First-principles data

Q: What does DFT-r2SCAN give for vacancy-compensated Mg-doped ZrO2 in the antipolar Pbca structure, 3.12% Mg on cation sites, 1.56% V_O on O sites (+3% biaxial strain relative to the polar phase's (001) plane, lowest-energy orientation for this phase, one Zr31MgO63 SQS cell) (remark: not checked against measurements)?
A: The energy difference from the polar Pca2_1 film, E − E_film(Pca2_1) is -13.7 meV per formula unit.

Q: What does DFT-r2SCAN give for tetragonal (P42/nmc) HfO2 with Al on 6.25% of the cation sites and compensating vacancies on 1.56% of the O sites (clamped to the polar phase's (001) plane at -2% biaxial strain, in its own lowest orientation, one quasi-random Hf30Al2O63 cell) (remark: the same calculation in r2SCAN+rVV10 missed its lab check; the tetragonal cell is distorted, and is tetragonal only on average)?
A: The energy difference from the polar Pca2_1 film, E − E_film(Pca2_1) is 16.3 meV per formula unit.

Q: What does HSE06 on r2SCAN+rVV10 geometries give for monoclinic (P21/c) ZrO2 with Y on 6.25% of the cation sites and compensating vacancies on 1.56% of the O sites (clamped to the polar phase's (111) plane at +2% biaxial strain, in its own lowest orientation, one quasi-random Zr30Y2O63 cell) (remark: not checked against measurements)?
A: The energy difference from the polar Pca2_1 film, E − E_film(Pca2_1) is -4.8 meV per formula unit.

Task: estimate the HSE06 on r2SCAN+rVV10 geometries result for silicon-doped Hf0.5Zr0.5O2, monoclinic P21/c polymorph, 6.25% cation-site doping (-3% biaxial strain relative to the polar phase's (001) plane, lowest-energy orientation for this phase, one Hf15Zr15Si2O64 SQS cell) (remark: not checked against measurements; the monoclinic phase is strongly distorted).
Answer: energy difference from the polar Pca2_1 film, E − E_film(Pca2_1) -60.4 meV per formula unit

Task: estimate the r2SCAN+rVV10 result for tetragonal (P42/nmc) ZrO2 with Si on 6.25% of the cation sites (clamped to the polar phase's (111) plane at +1% biaxial strain, in its own lowest orientation, one quasi-random Zr30Si2O64 cell) (remark: this method missed its lab check; the polar phase is strongly distorted; the tetragonal cell is distorted, and is tetragonal only on average).
Answer: energy difference from the polar Pca2_1 film, E − E_film(Pca2_1) -35.8 meV per formula unit

Q: What does DFT-PBEsol give for Pbca-Hf0.5Zr0.5O2 (antipolar orthorhombic polymorph) (-3% biaxial strain relative to the polar phase's (111) plane, lowest-energy orientation for this phase, one Hf16Zr16O64 SQS cell) (remark: not checked against measurements)?
A: The energy difference from the polar Pca2_1 film, E − E_film(Pca2_1) is -22.5 meV per formula unit.

Task: estimate the r2SCAN+rVV10 result for vacancy-compensated Ca-doped Pca2₁ Hf0.5Zr0.5O2, Ca on 3.12% of cation sites and vacancies on 1.56% of O sites (+1% biaxial strain relative to the polar phase's (111) plane, lowest-energy orientation for this phase, one Zr16Hf15CaO63 SQS cell) (remark: not checked against measurements).
Answer: energy difference from the polar Pca2_1 film, E − E_film(Pca2_1) 0.0 meV per formula unit

Task: estimate the HSE06 on r2SCAN+rVV10 geometries result for vacancy-compensated Ba-doped Pca2₁ ZrO2, Ba on 3.12% of cation sites and vacancies on 1.56% of O sites (+1% biaxial strain relative to the polar phase's (111) plane, lowest-energy orientation for this phase, one Zr31BaO63 SQS cell) (remark: not checked against measurements).
Answer: energy difference from the polar Pca2_1 film, E − E_film(Pca2_1) 0.0 meV per formula unit

Q: What does HSE06 on r2SCAN+rVV10 geometries give for tetragonal (P42/nmc) HfO2 (clamped to the polar phase's (111) plane at -1% biaxial strain, in its own lowest orientation) (remark: the same calculation in r2SCAN+rVV10 missed its lab check)?
A: The energy difference from the polar Pca2_1 film, E − E_film(Pca2_1) is 69.6 meV per formula unit.

Task: estimate the HSE06 on r2SCAN+rVV10 geometries result for polar orthorhombic HfO2 with Ti substituting for 6.25% of the cations (+2% biaxial strain relative to the polar phase's (111) plane, lowest-energy orientation for this phase, one Hf30Ti2O64 SQS cell) (remark: not checked against measurements).
Answer: energy difference from the polar Pca2_1 film, E − E_film(Pca2_1) 0.0 meV per formula unit

Task: estimate the r2SCAN+rVV10 result for vacancy-compensated Sr-doped Pca2₁ ZrO2, Sr on 3.12% of cation sites and vacancies on 1.56% of O sites (-3% biaxial strain relative to the polar phase's (001) plane, lowest-energy orientation for this phase, one Zr31SrO63 SQS cell) (remark: not checked against measurements).
Answer: energy difference from the polar Pca2_1 film, E − E_film(Pca2_1) -60.6 meV per formula unit

Task: estimate the HSE06 on r2SCAN+rVV10 geometries result for tetragonal (P42/nmc) HfO2:Mg with Mg at a cation-site fraction of 3.12% and compensating V_O at an O-site fraction of 1.56% (+1% biaxial strain relative to the polar phase's (001) plane, lowest-energy orientation for this phase, one Hf31MgO63 SQS cell) (remark: the same calculation in r2SCAN+rVV10 missed its lab check; the tetragonal cell is distorted, and is tetragonal only on average).
Answer: energy difference from the polar Pca2_1 film, E − E_film(Pca2_1) 57.7 meV per formula unit

Task: estimate the DFT-PBEsol result for antipolar Pbca-Hf0.5Zr0.5O2 with 6.25% of the host cations replaced by germanium (0% biaxial strain relative to the polar phase's (001) plane, lowest-energy orientation for this phase, one Hf15Zr15Ge2O64 SQS cell) (remark: not checked against measurements).
Answer: energy difference from the polar Pca2_1 film, E − E_film(Pca2_1) 14.3 meV per formula unit

Q: What does DFT (LDA) give for tetragonal (P42/nmc) Hf0.5Zr0.5O2:La with La at a cation-site fraction of 6.25% and compensating V_O at an O-site fraction of 1.56% (0% biaxial strain relative to the polar phase's (111) plane, lowest-energy orientation for this phase, one Hf15Zr15La2O63 SQS cell) (remark: the same calculation in r2SCAN+rVV10 missed its lab check; the tetragonal cell is distorted, and is tetragonal only on average)?
A: The energy difference from the polar Pca2_1 film, E − E_film(Pca2_1) is 6.2 meV per formula unit.

Q: What does DFT-PBEsol give for tetragonal (P42/nmc) Hf0.5Zr0.5O2 with Ti on 6.25% of the cation sites (clamped to the polar phase's (111) plane at +1% biaxial strain, in its own lowest orientation, one quasi-random Hf15Zr15Ti2O64 cell) (remark: the same calculation in r2SCAN+rVV10 missed its lab check)?
A: The energy difference from the polar Pca2_1 film, E − E_film(Pca2_1) is 32.8 meV per formula unit.

Task: estimate the DFT-PBEsol result for monoclinic (P21/c) ZrO2 with Y on 6.25% of the cation sites and Nb on 6.25% of the cation sites (clamped to the polar phase's (001) plane at 0% biaxial strain, in its own lowest orientation, one quasi-random Zr28Y2Nb2O64 cell) (remark: not checked against measurements).
Answer: energy difference from the polar Pca2_1 film, E − E_film(Pca2_1) -41.1 meV per formula unit

Q: What does DFT (LDA) give for tetragonal (P42/nmc) Hf0.5Zr0.5O2:Ga with Ga at a cation-site fraction of 6.25% and compensating V_O at an O-site fraction of 1.56% (0% biaxial strain relative to the polar phase's (111) plane, lowest-energy orientation for this phase, one Hf15Zr15Ga2O63 SQS cell) (remark: the same calculation in r2SCAN+rVV10 missed its lab check; the tetragonal cell is distorted, and is tetragonal only on average)?
A: The energy difference from the polar Pca2_1 film, E − E_film(Pca2_1) is 2.8 meV per formula unit.

Task: estimate the DFT-PBEsol result for vacancy-compensated Ca-doped HfO2 in the antipolar Pbca structure, 3.12% Ca on cation sites, 1.56% V_O on O sites (+1% biaxial strain relative to the polar phase's (001) plane, lowest-energy orientation for this phase, one Hf31CaO63 SQS cell) (remark: not checked against measurements).
Answer: energy difference from the polar Pca2_1 film, E − E_film(Pca2_1) -19.1 meV per formula unit

Q: What does HSE06 on r2SCAN+rVV10 geometries give for tetragonal (P42/nmc) ZrO2 with Gd on 6.25% of the cation sites and compensating vacancies on 1.56% of the O sites (clamped to the polar phase's (001) plane at 0% biaxial strain, in its own lowest orientation, one quasi-random Zr30Gd2O63 cell) (remark: the same calculation in r2SCAN+rVV10 missed its lab check)?
A: The energy difference from the polar Pca2_1 film, E − E_film(Pca2_1) is 14.6 meV per formula unit.

Q: What does DFT (LDA) give for vacancy-compensated Gd-doped Pca2₁ Hf0.5Zr0.5O2, Gd on 6.25% of cation sites and vacancies on 1.56% of O sites (0% biaxial strain relative to the polar phase's (001) plane, lowest-energy orientation for this phase, one Hf15Zr15Gd2O63 SQS cell) (remark: not checked against measurements)?
A: The energy difference from the polar Pca2_1 film, E − E_film(Pca2_1) is 0.0 meV per formula unit.

Task: estimate the HSE06 on r2SCAN+rVV10 geometries result for vacancy-compensated Al-doped Pca2₁ ZrO2, Al on 6.25% of cation sites and vacancies on 1.56% of O sites (+2% biaxial strain relative to the polar phase's (001) plane, lowest-energy orientation for this phase, one Zr30Al2O63 SQS cell) (remark: not checked against measurements; the polar phase is strongly distorted).
Answer: energy difference from the polar Pca2_1 film, E − E_film(Pca2_1) -11.8 meV per formula unit

Task: estimate the DFT-PBEsol result for tetragonal (P42/nmc) Hf0.5Zr0.5O2:Y with Y at a cation-site fraction of 6.25% and compensating V_O at an O-site fraction of 1.56% (+1% biaxial strain relative to the polar phase's (111) plane, lowest-energy orientation for this phase, one Hf15Zr15Y2O63 SQS cell) (remark: the same calculation in r2SCAN+rVV10 missed its lab check; the tetragonal cell is distorted, and is tetragonal only on average).
Answer: energy difference from the polar Pca2_1 film, E − E_film(Pca2_1) 14.1 meV per formula unit

Task: estimate the r2SCAN+rVV10 result for vacancy-compensated Sc-doped Pca2₁ ZrO2, Sc on 6.25% of cation sites and vacancies on 1.56% of O sites (+3% biaxial strain relative to the polar phase's (001) plane, lowest-energy orientation for this phase, one Zr30Sc2O63 SQS cell) (remark: not checked against measurements).
Answer: energy difference from the polar Pca2_1 film, E − E_film(Pca2_1) -23.2 meV per formula unit

Task: estimate the DFT-r2SCAN result for HfO2 in the orthorhombic Pbcn structure with 3.12% Ba on the cation sublattice and 1.56% charge-compensating vacancies on the O sublattice (+1% biaxial strain relative to the polar phase's (001) plane, lowest-energy orientation for this phase, one Hf31BaO63 SQS cell) (remark: not checked against measurements).
Answer: energy difference from the polar Pca2_1 film, E − E_film(Pca2_1) 63.7 meV per formula unit

Q: What does DFT (LDA) give for cerium-doped Hf0.5Zr0.5O2, monoclinic P21/c polymorph, 6.25% cation-site doping (+3% biaxial strain relative to the polar phase's (111) plane, lowest-energy orientation for this phase, one Hf15Zr15Ce2O64 SQS cell) (remark: not checked against measurements)?
A: The energy difference from the polar Pca2_1 film, E − E_film(Pca2_1) is -44.1 meV per formula unit.

Q: What does r2SCAN+rVV10 give for Pbca-ZrO2 (antipolar orthorhombic polymorph) (epitaxially strained to the (001) plane of the polar phase at -3% biaxial strain, in its own lowest-energy orientation) (remark: not checked against measurements)?
A: The energy difference from the polar Pca2_1 film, E − E_film(Pca2_1) is -90.4 meV per formula unit.

Task: estimate the DFT-r2SCAN result for P21/c Hf0.5Zr0.5O2 with 6.25% of the cations replaced by Sc, charge-balanced by O vacancies at 1.56% site concentration (-1% biaxial strain relative to the polar phase's (111) plane, lowest-energy orientation for this phase, one Hf15Zr15Sc2O63 SQS cell) (remark: not checked against measurements; the monoclinic phase is strongly distorted).
Answer: energy difference from the polar Pca2_1 film, E − E_film(Pca2_1) 10.3 meV per formula unit

Task: estimate the DFT-PBEsol result for P21/c HfO2 with 3.12% of the cations replaced by Sr, charge-balanced by O vacancies at 1.56% site concentration (+2% biaxial strain relative to the polar phase's (111) plane, lowest-energy orientation for this phase, one Hf31SrO63 SQS cell) (remark: not checked against measurements).
Answer: energy difference from the polar Pca2_1 film, E − E_film(Pca2_1) -13.7 meV per formula unit

Q: What does DFT-r2SCAN give for vacancy-compensated Ca-doped Pca2₁ ZrO2, Ca on 3.12% of cation sites and vacancies on 1.56% of O sites (-2% biaxial strain relative to the polar phase's (111) plane, lowest-energy orientation for this phase, one Zr31CaO63 SQS cell) (remark: not checked against measurements)?
A: The energy difference from the polar Pca2_1 film, E − E_film(Pca2_1) is 0.0 meV per formula unit.

Task: estimate the r2SCAN+rVV10 result for vacancy-compensated Al-doped Hf0.5Zr0.5O2 in the antipolar Pbca structure, 6.25% Al on cation sites, 1.56% V_O on O sites (-3% biaxial strain relative to the polar phase's (001) plane, lowest-energy orientation for this phase, one Hf15Zr15Al2O63 SQS cell) (remark: not checked against measurements).
Answer: energy difference from the polar Pca2_1 film, E − E_film(Pca2_1) -67.5 meV per formula unit

Task: estimate the DFT (LDA) result for Ce-doped tetragonal ZrO2 (P42/nmc) with 6.25% of the cation sites substituted (-2% biaxial strain relative to the polar phase's (111) plane, lowest-energy orientation for this phase, one Zr30Ce2O64 SQS cell) (remark: the same calculation in r2SCAN+rVV10 missed its lab check).
Answer: energy difference from the polar Pca2_1 film, E − E_film(Pca2_1) -21.5 meV per formula unit

Q: What does HSE06 on r2SCAN+rVV10 geometries give for defective monoclinic HfO2 (P21/c) containing non-charge-compensated O vacancies, 3.12% of O sites (sharing the in-plane lattice of the polar phase's (111) film at -2% biaxial strain, in the orientation where its own energy is lowest, Hf32O62 computational cell) (remark: not checked against measurements; the monoclinic phase is strongly distorted)?
A: The energy difference from the polar Pca2_1 film, E − E_film(Pca2_1) is -21.8 meV per formula unit.